Relaxed structures from a DFT study of Na on Ga's site in GaAs (F-43m)

They can include metastable forms and reference structures, such as a clean host or a free molecule. Learned potentials proposed many of the starting structures, and made any amorphous part.

A periodic cell (As128Ga127Na), relaxed in r2SCAN:
256
Lattice="-11.3357 11.3357 11.3357 11.3357 -11.3357 11.3357 11.3357 11.3357 -11.3357" pbc="T T T"
As 12.752 9.907 -9.906
Na 8.499 11.649 -8.499
Ga 11.323 8.507 -8.448
As 7.091 7.11 -7.09
As 9.946 9.919 -7.059
As 6.843 12.973 -6.843
Ga 5.681 5.685 -5.681
Ga 11.339 5.672 -5.664
Ga 8.556 8.508 -5.682
Ga 14.171 8.497 -5.661
Ga 11.351 11.261 -5.653
Ga 5.611 11.302 -5.61
As 7.087 4.26 -4.256
As 4.255 7.089 -4.255
As 7.098 9.907 -4.252
As 12.754 4.249 -4.249
As 9.921 7.072 -4.233
As 4.207 12.759 -4.208
Ga 5.676 2.839 -2.841
Ga 11.335 2.835 -2.834
Ga 2.838 5.672 -2.838
Ga 8.506 5.662 -2.826
Ga 14.17 5.666 -2.833
Ga 5.672 8.503 -2.835
Ga 11.341 8.497 -2.831
Ga 2.803 11.33 -2.804
Ga 8.498 11.338 -2.836
Ga 5.662 14.171 -2.821
Ga 2.829 17.007 -2.83
As 7.087 1.42 -1.419
As 9.918 4.246 -1.411
As 15.586 4.247 -1.417
As 4.259 4.257 -1.423
As 1.42 7.089 -1.42
As 7.087 7.086 -1.417
As 12.756 7.082 -1.411
As 4.249 9.918 -1.415
As 9.919 9.919 -1.419
As 1.398 12.759 -1.399
As 7.083 12.753 -1.413
As 4.244 15.592 -1.409
As 1.413 18.424 -1.413
Ga 5.67 0.002 -0.004
Ga 11.339 0 0.001
Ga 2.846 2.834 -0.005
Ga 8.503 2.832 0.003
Ga 14.169 2.829 -0.001
Ga 0.001 5.673 -0.002
Ga 5.673 5.671 0.001
Ga 11.334 5.667 0
Ga 16.999 5.667 -0.004
Ga 2.834 8.505 0.003
Ga 8.503 8.505 -0.002
Ga -0.013 11.336 0.012
Ga 5.663 11.338 0.002
Ga 2.826 14.174 0.009
Ga -0.013 17.02 0.013
As -1.18 1.634 1.179
As 7.082 -1.412 1.42
As 12.756 -1.417 1.416
As 4.255 1.417 1.416
As 9.92 1.416 1.418
As 15.585 1.399 1.398
As 12.749 4.25 1.415
As 1.458 4.288 1.408
As 7.086 4.252 1.417
As 18.419 4.25 1.415
As -1.418 7.084 1.417
As 4.265 7.099 1.415
As 9.917 7.086 1.416
As 1.414 9.92 1.419
As 7.087 9.924 1.415
As -1.423 12.761 1.422
As 4.248 12.755 1.419
As 9.916 12.752 1.415
As 1.411 15.595 1.419
As -1.422 18.445 1.423
Ga 5.665 -2.831 2.835
Ga 11.338 -2.832 2.832
Ga 2.832 0.002 2.83
Ga 8.501 0.004 2.834
Ga 14.173 0.001 2.837
Ga 5.669 2.836 2.833
Ga 11.335 2.835 2.835
Ga 16.942 2.868 2.815
Ga -2.834 5.664 2.834
Ga 2.86 5.692 2.843
Ga 8.501 5.671 2.834
Ga 14.142 5.692 2.825
Ga -0.001 8.502 2.835
Ga 5.676 8.512 2.838
Ga 11.326 8.512 2.83
Ga -2.835 11.338 2.834
Ga 2.831 11.338 2.837
Ga 8.501 11.34 2.834
Ga -0.003 14.177 2.837
Ga 5.67 14.167 2.835
Ga -2.834 17.021 2.834
Ga 2.841 16.997 2.838
Ga 0.06 2.867 2.852
As 12.753 -4.25 4.249
As 7.083 -4.249 4.25
As 9.92 -1.412 4.247
As 15.589 -1.429 4.239
As 7.082 1.416 4.249
As -4.251 7.084 4.25
As -1.422 9.919 4.247
As -4.247 12.761 4.246
As 1.414 12.756 4.25
As 4.248 -1.417 4.252
As 1.419 1.4 4.269
As 12.749 1.416 4.251
As -1.416 4.25 4.253
As 4.254 4.25 4.252
As 9.917 4.251 4.25
As 15.544 4.288 4.259
As 1.417 7.087 4.252
As 7.085 7.087 4.252
As 12.737 7.099 4.253
As 4.25 9.921 4.252
As 9.914 9.924 4.253
As 7.085 12.752 4.253
As -1.418 15.596 4.251
As 4.256 15.581 4.25
As 1.435 18.407 4.254
Ga 5.668 -5.669 5.667
Ga 8.497 -2.824 5.659
Ga 14.17 -2.833 5.664
Ga 5.664 0 5.667
Ga 11.333 0.001 5.672
Ga 2.835 2.829 5.668
Ga 8.5 2.831 5.664
Ga 14.156 2.834 5.672
Ga -2.815 2.868 5.73
Ga -5.67 5.674 5.669
Ga 0.003 5.668 5.672
Ga 5.668 5.667 5.668
Ga 11.329 5.671 5.667
Ga -2.834 8.502 5.668
Ga 2.832 8.504 5.668
Ga 8.5 8.504 5.671
Ga -5.657 11.336 5.656
Ga -0.009 11.339 5.659
Ga 5.668 11.336 5.671
Ga -2.831 14.177 5.666
Ga 2.834 14.171 5.667
As 4.257 -4.254 7.088
As 9.921 -4.237 7.07
As 1.455 -1.422 7.124
As 7.083 -1.415 7.085
As 12.75 -1.418 7.086
As -1.399 1.399 7.087
As 4.254 1.418 7.088
As 9.916 1.419 7.087
As 1.417 4.248 7.085
As 7.085 4.245 7.079
As -4.26 4.288 7.127
As 12.744 4.256 7.09
As -7.089 7.089 7.088
As -1.417 7.087 7.085
As 4.247 7.082 7.079
As 9.916 7.085 7.085
As -4.249 9.921 7.083
As 1.402 9.921 7.07
As 7.083 9.919 7.088
As -7.068 12.76 7.067
As -1.419 12.756 7.082
As 4.247 12.753 7.081
As 7.082 15.585 7.082
Ga 8.492 -5.644 8.474
Ga 5.667 -2.832 8.503
Ga 11.331 -2.831 8.501
Ga 2.854 0.002 8.523
Ga 8.498 0.002 8.503
Ga 0 2.829 8.503
Ga 5.668 2.835 8.501
Ga 11.326 2.838 8.509
Ga -2.826 5.693 8.529
Ga 2.833 5.667 8.501
Ga 8.497 5.661 8.494
Ga -5.665 8.505 8.501
Ga 0 8.504 8.5
Ga 5.662 8.497 8.5
Ga 11.331 8.503 8.503
Ga -8.473 11.33 8.472
Ga -2.831 11.338 8.5
Ga 2.813 11.337 8.481
Ga 8.505 11.337 8.505
Ga 5.667 14.164 8.501
As 9.927 -7.048 9.876
As 7.084 -4.249 9.918
As 4.264 -1.415 9.933
As 9.915 -1.416 9.92
As 1.419 1.418 9.922
As 7.085 1.421 9.921
As 4.249 4.249 9.918
As -1.416 4.251 9.922
As 9.916 4.259 9.924
As -4.254 7.099 9.933
As 1.411 7.082 9.916
As 7.082 7.071 9.901
As -7.083 9.919 9.917
As -1.416 9.922 9.919
As 4.212 9.913 9.88
As 9.906 9.906 9.921
As 7.067 12.736 9.917
As -9.877 12.759 9.876
As 1.413 12.753 9.916
Ga 8.483 -8.468 11.275
Ga 2.835 -2.832 11.336
Ga 8.5 -2.834 11.336
Ga -0.001 0 11.333
Ga 5.675 0.004 11.344
Ga -2.836 2.836 11.336
Ga 2.833 2.835 11.336
Ga 8.497 2.842 11.338
Ga -5.668 5.671 11.342
Ga 0 5.667 11.337
Ga 5.664 5.672 11.332
Ga -8.503 8.503 11.339
Ga -2.83 8.513 11.344
Ga 2.832 8.496 11.331
Ga 8.448 8.507 11.35
Ga -11.279 11.303 11.28
Ga 5.653 11.262 11.32
As 7.057 9.918 12.724
As 4.25 -4.249 12.752
As 1.416 -1.414 12.751
As 7.088 -1.417 12.756
As 4.253 1.421 12.754
As 1.41 4.246 12.753
As -4.251 4.252 12.754
As 7.085 4.261 12.754
As -7.085 7.086 12.755
As -1.417 7.087 12.753
As 4.234 7.072 12.751
Ga 5.683 8.509 14.116
Ga 5.667 -2.834 14.168
Ga 2.835 0.003 14.167
Ga -0.004 2.832 14.168
Ga 5.669 2.842 14.166
Ga -2.835 5.671 14.169
Ga 2.826 5.661 14.165
As 4.252 -1.415 15.584
As 1.418 1.419 15.584
As -1.418 4.251 15.585
As 4.256 4.26 15.584
Ga 2.833 -2.831 17
Ga 0.004 0.002 17.001
Ga -2.834 2.835 17.002
Ga 2.84 2.838 16.994
Ga -0.001 5.671 16.997
As 1.418 -1.418 18.418
As -1.417 1.416 18.416
As 1.422 4.256 18.412
Ga 0.004 2.834 19.824

A periodic cell (As128Ga127Na), relaxed in HSE06:
256
Lattice="-11.3671 11.3671 11.3671 11.3671 -11.3671 11.3671 11.3671 11.3671 -11.3671" pbc="T T T"
As 12.788 9.928 -9.929
Ga 11.342 8.536 -8.466
As 7.11 7.129 -7.111
As 9.951 9.971 -7.1
As 6.814 13.051 -6.814
Ga 5.697 5.701 -5.697
Ga 11.371 5.687 -5.68
Ga 8.584 8.536 -5.708
Ga 14.209 8.518 -5.678
Ga 11.377 11.283 -5.674
Ga 5.61 11.308 -5.61
As 7.106 4.271 -4.268
As 12.788 4.26 -4.262
As 4.266 7.107 -4.266
As 9.948 7.095 -4.251
As 7.122 9.928 -4.262
As 4.218 12.794 -4.219
Ga 11.365 2.842 -2.843
Ga 2.846 5.687 -2.847
Ga 8.53 5.68 -2.839
Ga 14.208 5.682 -2.842
Ga 5.687 8.524 -2.842
Ga 11.372 8.518 -2.841
Ga 2.809 11.36 -2.809
Ga 8.519 11.368 -2.84
Ga 5.676 14.207 -2.824
Ga 2.836 17.054 -2.837
As 7.106 1.422 -1.424
As 4.271 4.267 -1.427
As 9.945 4.258 -1.418
As 15.627 4.257 -1.423
As 1.424 7.108 -1.424
As 7.107 7.104 -1.421
As 12.79 7.101 -1.415
As 4.262 9.945 -1.419
As 9.947 9.945 -1.424
As 1.402 12.794 -1.402
As 7.103 12.787 -1.415
As 4.256 15.634 -1.412
As 1.417 18.474 -1.417
Ga 11.369 -0.001 0.001
Ga 2.859 2.84 -0.007
Ga 8.526 2.84 0.001
Ga 14.205 2.836 -0.003
Ga 0.002 5.691 -0.002
Ga 5.69 5.685 0
Ga 11.365 5.682 -0.001
Ga 17.042 5.685 -0.008
Ga 2.842 8.527 0.003
Ga 8.526 8.527 -0.002
Ga -0.013 11.367 0.012
Ga 5.678 11.368 0.003
Ga 11.366 11.366 -0.002
Ga 2.833 14.213 0.01
Ga -0.014 17.068 0.014
As -1.133 1.682 1.133
As 7.102 -1.416 1.425
As 18.465 -1.398 1.415
As 4.268 1.42 1.42
As 9.947 1.42 1.421
As 15.624 1.396 1.397
As 1.463 4.298 1.411
As 7.106 4.263 1.421
As 12.784 4.26 1.418
As -1.421 7.104 1.421
As 4.278 7.118 1.418
As 9.945 7.105 1.42
As 1.419 9.946 1.423
As 7.108 9.951 1.419
As -1.426 12.795 1.426
As 4.259 12.79 1.423
As 1.415 15.638 1.423
As -1.428 18.496 1.427
Ga 5.681 -2.84 2.843
Ga 11.369 -2.84 2.841
Ga 2.843 0.001 2.836
Ga 8.525 0.004 2.842
Ga 14.207 0.001 2.847
Na 19.888 0.403 2.841
Ga 5.686 2.843 2.841
Ga 11.364 2.843 2.842
Ga 16.97 2.885 2.803
Ga -2.842 5.686 2.842
Ga 8.525 5.686 2.842
Ga 14.178 5.708 2.833
Ga 0 8.525 2.844
Ga 5.692 8.535 2.845
Ga 11.357 8.535 2.838
Ga -2.842 11.37 2.842
Ga 2.839 11.369 2.845
Ga 8.525 11.371 2.842
Ga -0.003 14.217 2.845
Ga 5.684 14.207 2.843
Ga 2.845 17.047 2.847
Ga -2.842 17.068 2.842
Ga 0.08 2.885 2.88
Ga 2.872 5.708 2.851
As 15.629 -1.439 4.245
As 7.103 -4.262 4.262
As 4.259 -1.422 4.264
As 9.947 -1.416 4.259
As 1.426 1.397 4.287
As 7.103 1.42 4.263
As 12.782 1.42 4.264
As -1.42 4.264 4.265
As 4.266 4.26 4.265
As 9.944 4.263 4.262
As 15.587 4.298 4.273
As -4.263 7.104 4.263
As 1.422 7.105 4.263
As 7.105 7.106 4.264
As 12.772 7.117 4.266
As -1.425 9.945 4.259
As 4.262 9.948 4.263
As 9.942 9.951 4.264
As -4.258 12.794 4.258
As 1.417 12.791 4.261
As 7.104 12.787 4.264
As -1.422 15.639 4.262
As 4.266 15.625 4.262
As 1.433 18.462 4.265
Ga 8.521 -2.832 5.674
Ga 14.208 -2.843 5.68
Ga 5.681 -0.001 5.683
Ga 11.363 0.001 5.688
Ga 2.845 2.836 5.686
Ga 8.523 2.839 5.682
Ga 14.191 2.84 5.69
Ga -5.686 5.691 5.686
Ga 0.008 5.685 5.692
Ga 5.685 5.682 5.684
Ga 11.36 5.685 5.684
Ga -2.84 8.526 5.684
Ga 2.841 8.527 5.684
Ga 8.524 8.527 5.686
Ga -5.672 11.367 5.671
Ga -0.008 11.37 5.676
Ga 5.684 11.366 5.686
Ga -2.839 14.216 5.681
Ga 2.84 14.21 5.682
Ga 5.683 17.049 5.681
Ga -2.804 2.885 5.764
As 4.268 -4.267 7.107
As 9.949 -4.249 7.089
As 1.457 -1.428 7.141
As 7.104 -1.419 7.105
As 12.785 -1.423 7.105
As -1.397 1.396 7.11
As 4.267 1.42 7.109
As 9.944 1.423 7.108
As -4.274 4.298 7.147
As 1.422 4.257 7.106
As 7.105 4.258 7.101
As 12.779 4.267 7.111
As -7.108 7.108 7.108
As -1.421 7.105 7.106
As 4.26 7.101 7.099
As 9.943 7.104 7.104
As -4.261 9.946 7.103
As 1.407 9.946 7.091
As 7.102 9.945 7.107
As -7.086 12.794 7.086
As -1.423 12.791 7.101
As 4.257 12.787 7.099
As 7.102 15.627 7.1
Ga 8.516 -5.659 8.495
Ga 5.682 -2.84 8.526
Ga 11.364 -2.84 8.524
Ga 2.86 0 8.544
Ga 8.522 0.002 8.527
Ga 0.002 2.836 8.529
Ga 5.685 2.842 8.526
Ga 11.357 2.846 8.533
Ga 2.842 5.682 8.526
Ga 8.52 5.679 8.522
Ga -5.681 8.527 8.526
Ga 0 8.527 8.525
Ga 5.678 8.518 8.524
Ga 11.363 8.524 8.526
Ga -8.493 11.36 8.493
Ga -2.839 11.369 8.523
Ga 2.822 11.367 8.506
Ga 8.53 11.368 8.524
Ga -5.675 14.213 8.517
Ga 5.68 14.203 8.521
Ga -2.833 5.708 8.556
As 9.956 -7.069 9.903
As 7.104 -4.262 9.945
As 9.944 -1.421 9.948
As 7.106 1.424 9.949
As 4.261 4.26 9.945
As 1.415 7.1 9.944
As 7.102 7.094 9.933
As -7.103 9.945 9.945
As -1.421 9.948 9.946
As 4.226 9.938 9.91
As 9.928 9.928 9.946
As -9.903 12.793 9.902
As 1.415 12.787 9.941
As 7.08 12.763 9.941
As 4.276 -1.421 9.96
As 1.425 1.42 9.951
As -1.419 4.26 9.95
As 9.943 4.271 9.952
As -4.266 7.118 9.962
Ga 8.487 -8.482 11.287
Ga -11.294 11.308 11.294
Ga 2.842 -2.84 11.366
Ga 8.523 -2.842 11.366
Ga 5.691 0.003 11.375
Ga -2.843 2.843 11.37
Ga 2.842 2.842 11.369
Ga 8.521 2.849 11.37
Ga -5.684 5.685 11.374
Ga 0 5.682 11.369
Ga 5.679 5.687 11.363
Ga -8.526 8.524 11.371
Ga -2.839 8.535 11.376
Ga 2.84 8.518 11.362
Ga 8.466 8.535 11.391
Ga 5.673 11.283 11.357
Ga -5.681 11.368 11.362
As 7.102 -7.103 12.786
As 4.261 -4.262 12.788
As 1.421 -1.42 12.788
As 7.108 -1.422 12.792
As -1.421 1.42 12.787
As 4.266 1.424 12.79
As -4.263 4.263 12.79
As 1.417 4.258 12.789
As 7.104 4.272 12.788
As -7.105 7.104 12.791
As -1.42 7.106 12.789
As 4.249 7.094 12.786
As 1.423 9.945 12.786
Ga 5.707 8.535 14.15
Ga 5.682 -2.842 14.207
Ga 2.843 0.002 14.206
Ga -0.002 2.839 14.207
Ga 5.686 2.849 14.205
Ga -2.842 5.686 14.209
Ga 2.838 5.679 14.204
As 4.264 -1.421 15.628
As 1.424 1.423 15.628
As -1.422 4.263 15.627
As 4.268 4.271 15.627
As 1.42 7.103 15.627
Ga 2.84 -2.84 17.048
Ga 0.004 0.001 17.047
Ga -2.842 2.843 17.048
Ga 2.849 2.846 17.041
Ga 0 5.685 17.044
As 1.421 -1.423 18.469
As -1.42 1.42 18.466
As 1.427 4.267 18.463
Ga 0.006 2.84 19.875

A periodic cell (As128Ga127Na, net moment 2 μB), relaxed in HSE06:
256
Lattice="-11.3671 11.3671 11.3671 11.3671 -11.3671 11.3671 11.3671 11.3671 -11.3671" pbc="T T T"
As 13.04 9.663 -9.663
Ga 11.309 8.452 -8.451
As 12.791 7.06 -7.059
As 9.927 9.962 -7.103
As 7.092 12.79 -7.091
Ga 11.358 5.651 -5.65
Ga 17.051 5.679 -5.679
Ga 8.522 8.529 -5.683
Ga 14.205 8.518 -5.666
Ga 11.366 11.362 -5.682
Ga 8.516 14.214 -5.682
As 7.105 4.266 -4.266
As 18.472 4.259 -4.259
As 9.942 7.103 -4.26
As 15.632 7.098 -4.254
As 7.101 9.949 -4.262
As 12.785 9.945 -4.257
As 7.098 15.633 -4.257
As 12.792 4.244 -4.244
Ga 5.687 2.844 -2.844
Ga 11.365 2.829 -2.829
Ga 17.065 2.828 -2.828
Ga 8.525 5.684 -2.838
Ga 14.211 5.675 -2.832
Ga 5.683 8.532 -2.842
Ga 11.365 8.52 -2.838
Ga 8.525 11.368 -2.844
Ga 5.68 14.207 -2.842
As 7.101 1.421 -1.421
As 12.792 1.416 -1.415
As 18.494 1.415 -1.415
As 4.293 4.304 -1.431
As 9.944 4.261 -1.419
As 15.636 4.257 -1.418
As 7.114 7.119 -1.423
As 12.787 7.101 -1.418
As 4.26 9.948 -1.42
As 9.948 9.95 -1.422
As 7.103 12.787 -1.422
As 4.258 15.626 -1.423
Na 0.382 0 0.001
Ga 5.683 0 0
Ga 11.367 0 0
Ga 17.066 0 0
Ga 8.523 2.842 0.002
Ga 14.214 2.839 0.004
Ga 2.88 2.919 0.038
Ga 5.704 5.713 0.009
Ga 11.367 5.681 0.003
Ga 17.044 5.688 0.005
Ga 2.84 8.528 0
Ga 8.532 8.534 0.004
Ga 14.204 8.527 0.002
Ga 0.001 11.367 0
Ga 5.684 11.367 0
Ga 2.84 14.206 0.001
Ga -0.001 17.049 0.006
Ga 5.704 17.021 -0.008
Ga 2.881 19.815 -0.037
Ga 19.9 2.82 0.056
As 7.101 -1.421 1.421
As 12.792 -1.416 1.416
As 18.494 -1.415 1.415
As -1.405 1.433 1.433
As 4.261 1.423 1.423
As 9.943 1.417 1.417
As 15.637 1.42 1.42
As 1.395 4.269 1.445
As 7.103 4.264 1.421
As 12.788 4.259 1.419
As -1.424 7.102 1.423
As 4.258 7.108 1.423
As 9.945 7.104 1.421
As 15.623 7.108 1.42
As 1.417 9.945 1.421
As 7.103 9.947 1.422
As 12.784 9.946 1.422
As -1.419 12.789 1.418
As 4.26 12.786 1.421
As 1.418 15.624 1.423
As 7.115 15.615 1.424
As 4.294 18.43 1.431
Ga 5.687 -2.844 2.844
Ga 11.365 -2.829 2.829
Ga 17.065 -2.828 2.829
Ga 8.523 0.002 2.843
Ga 14.214 0.003 2.839
Ga 19.9 0.056 2.82
Ga 5.682 2.849 2.85
Ga 11.367 2.834 2.834
Ga 17.052 2.845 2.846
Ga 2.834 5.688 2.845
Ga 8.524 5.683 2.842
Ga 14.207 5.682 2.84
Ga -0.003 8.523 2.842
Ga 5.68 8.527 2.842
Ga 11.364 8.526 2.844
Ga -2.835 11.364 2.833
Ga 2.837 11.366 2.84
Ga 8.525 11.366 2.844
Ga -0.002 14.205 2.847
Ga 5.683 14.202 2.842
Ga 2.838 17.033 2.849
Ga 2.881 0.038 2.919
Ga -0.084 2.855 2.855
As 12.792 -4.244 4.244
As 9.944 4.248 4.249
As 7.105 -4.266 4.266
As 18.472 -4.259 4.259
As 4.294 -1.431 4.304
As 9.944 -1.419 4.261
As 15.636 -1.418 4.257
As 1.395 1.445 4.269
As 7.103 1.421 4.264
As 12.788 1.419 4.259
As -1.431 4.3 4.301
As 4.255 4.265 4.265
As 15.625 4.263 4.264
As 1.418 7.11 4.268
As 7.098 7.102 4.257
As 12.785 7.099 4.258
As -1.422 9.946 4.263
As 4.256 9.947 4.259
As 9.943 9.945 4.265
As 1.42 12.786 4.266
As 7.101 12.785 4.262
As -1.425 15.627 4.264
As 4.265 15.621 4.269
Ga 11.358 -5.651 5.651
Ga 17.051 -5.679 5.679
Ga 8.525 -2.839 5.684
Ga 14.211 -2.832 5.676
Ga 5.704 0.009 5.713
Ga 11.367 0.003 5.681
Ga 17.044 0.005 5.688
Ga 2.834 2.845 5.688
Ga 8.524 2.842 5.683
Ga 14.207 2.84 5.682
Ga -0.003 5.704 5.704
Ga 5.68 5.684 5.684
Ga 11.365 5.663 5.664
Ga 17.047 5.683 5.684
Ga -2.843 8.525 5.684
Ga 2.84 8.527 5.685
Ga 8.516 8.52 5.682
Ga 14.201 8.522 5.68
Ga -0.001 11.364 5.686
Ga 5.677 11.363 5.68
Ga -2.842 14.206 5.683
Ga 2.844 14.199 5.692
Ga 8.522 14.206 5.683
As 12.791 -7.06 7.06
As 9.942 -4.26 7.103
As 15.632 -4.254 7.098
As 7.115 -1.424 7.119
As 12.787 -1.419 7.101
As -1.424 1.422 7.102
As 4.258 1.423 7.109
As 9.945 1.421 7.104
As 15.623 1.42 7.108
As 1.418 4.268 7.11
As 7.098 4.257 7.102
As 12.785 4.257 7.1
As -1.423 7.119 7.119
As 4.258 7.104 7.104
As 9.936 7.067 7.067
As 15.622 7.103 7.103
As -4.265 9.946 7.103
As 1.421 9.948 7.108
As 7.092 9.944 7.092
As 12.762 9.922 7.099
As -1.423 12.786 7.106
As 4.269 12.785 7.11
As 9.927 12.772 7.103
Ga 11.309 -8.452 8.452
Ga 8.522 -5.683 8.529
Ga 14.205 -5.666 8.519
Ga 5.683 -2.842 8.532
Ga 11.365 -2.838 8.521
Ga 2.84 -0.001 8.528
Ga 8.532 0.004 8.534
Ga 14.204 0.001 8.527
Ga -0.003 2.842 8.523
Ga 5.68 2.842 8.528
Ga 11.364 2.844 8.526
Ga -2.843 5.684 8.525
Ga 2.84 5.685 8.528
Ga 8.516 5.682 8.52
Ga 14.201 5.679 8.522
Ga -5.685 8.518 8.518
Ga 0 8.533 8.534
Ga 5.685 8.522 8.522
Ga 11.283 8.512 8.513
Ga 8.533 11.311 8.547
Ga -2.844 11.365 8.525
Ga 2.847 11.364 8.529
As 13.04 -9.664 9.664
As 7.101 -4.262 9.949
As 12.785 -4.257 9.945
As 4.26 -1.42 9.949
As 9.948 -1.422 9.95
As 1.417 1.421 9.945
As 7.103 1.422 9.947
As 12.784 1.422 9.947
As -1.422 4.263 9.946
As 4.256 4.259 9.947
As 9.943 4.265 9.945
As -4.265 7.103 9.946
As 1.421 7.108 9.948
As 7.092 7.091 9.944
As 12.762 7.098 9.923
As -7.106 9.944 9.945
As 4.27 9.947 9.947
As 9.962 9.934 9.934
As 9.927 -7.103 9.962
As -1.424 9.95 9.95
Ga 8.533 8.547 11.312
Ga 11.366 -5.682 11.362
Ga 8.525 -2.844 11.369
Ga 0.001 0 11.367
Ga 5.684 0 11.367
Ga -2.835 2.833 11.364
Ga 2.837 2.84 11.366
Ga 8.525 2.844 11.366
Ga -0.001 5.686 11.365
Ga 5.677 5.68 11.363
Ga -2.844 8.525 11.366
Ga 2.847 8.528 11.364
As 7.092 -7.091 12.79
As 7.103 -1.422 12.787
As -1.419 1.418 12.79
As 4.26 1.421 12.786
As 1.42 4.266 12.786
As 7.101 4.262 12.785
As -1.423 7.106 12.786
As 4.269 7.11 12.786
As 9.927 7.103 12.772
Ga 8.516 -5.682 14.214
Ga 5.68 -2.842 14.207
Ga 2.84 0.001 14.206
Ga -0.002 2.847 14.205
Ga 5.683 2.842 14.203
Ga -2.842 5.683 14.206
Ga 2.844 5.692 14.2
Ga 8.522 5.683 14.206
As 7.098 -4.257 15.633
As 4.258 -1.423 15.626
As 1.418 1.422 15.624
As 7.114 1.424 15.615
As -1.425 4.264 15.627
As 4.265 4.269 15.622
Ga -0.001 0.005 17.049
Ga 5.704 -0.008 17.022
Ga 2.838 2.849 17.034
As 4.293 1.431 18.43
Ga 2.88 -0.038 19.816
